{"compound": "SnBa3P3", "space_group": "P21/c", "method": "r²SCAN+rVV10", "average atomic basin volume of barium from Bader analysis [Å^3]": 28.7, "average atomic basin volume of tin from Bader analysis [Å^3]": 23.7, "average atomic basin volume of phosphorus from Bader analysis [Å^3]": 36.8}
{"compound": "YLaB12", "space_group": "P4/mmm", "method": "DFT-r2SCAN", "average atomic basin volume of lanthanum from Bader analysis [Å^3]": 19.5, "average atomic basin volume of yttrium from Bader analysis [Å^3]": 15.2, "average atomic basin volume of boron from Bader analysis [Å^3]": 8.8}
{"compound": "Ru2GdCe2", "space_group": "C2/c", "method": "DFT-r2SCAN", "average atomic basin volume of cerium from Bader analysis [Å^3]": 22.0, "average atomic basin volume of gadolinium from Bader analysis [Å^3]": 20.3, "average atomic basin volume of ruthenium from Bader analysis [Å^3]": 25.5}
{"compound": "C12H16Cl6N2O3", "space_group": "P2/c", "method": "r²SCAN+rVV10", "average atomic basin volume of carbon from Bader analysis [Å^3]": 10.5, "average atomic basin volume of hydrogen from Bader analysis [Å^3]": 3.2, "average atomic basin volume of oxygen from Bader analysis [Å^3]": 20.1, "average atomic basin volume of nitrogen from Bader analysis [Å^3]": 13.1, "average atomic basin volume of chlorine from Bader analysis [Å^3]": 32.4}